Computed values

Calculations on La4Ti3O12 (R-3) with r²SCAN yield an a-axis length of 5.562 Å, a lattice parameter c of 26.21 Å, a ρ of 6.321 g/cc, a nearest-neighbor distance averaged over all atoms of 2.020 Å, a shortest La–X distance (X in the first shell) of 2.429 Å and a maximum distance from La to its first-shell neighbors of 2.809 Å. Experimentally, it has a = 5.551, c = 26.178 Å (12R).
Calculations on Cu<sub>6</sub>SnWSe<sub>4</sub>S<sub>4</sub> (Imm2, orthorhombic) (+0.8% equibiaxial strain in (010)) with HSE yield an a-axis length of 7.922 Å, a lattice parameter b of 7.850 Å, a lattice parameter c of 11.24 Å, a ρ of 5.361 g/cc, a nearest-neighbor distance averaged over all atoms of 2.342 Å and a shortest W–X distance (X in the first shell) of 2.241 Å.
Calculations on hexagonal CdSe (at 8 GPa) with r²SCAN yield an a-axis length of 4.169 Å, a lattice parameter c of 6.835 Å, a ρ of 6.179 g/cc, a nearest-neighbor distance averaged over all atoms of 2.556 Å, a shortest Cd–X distance (X in the first shell) of 2.556 Å and a maximum distance from Cd to its first-shell neighbors of 2.557 Å. Experimentally, CdSe (P63mc) at ambient pressure has a = 4.299, c = 7.015 Å (300 K) and a density of 5.74 g/cm³ (300 K).
With r²SCAN, we obtain for Y<sub>2</sub>GeO<sub>5</sub> (Cmc2<sub>1</sub>, orthorhombic) an a-axis length of 14.86 Å, a lattice parameter b of 5.471 Å, a lattice parameter c of 5.267 Å, a ρ of 5.127 g/cc, a nearest-neighbor distance averaged over all atoms of 1.964 Å and a shortest Y–X distance (X in the first shell) of 2.183 Å. Experimentally, Y2GeO5 (phase not stated) has a density of 4.83 g/cm³.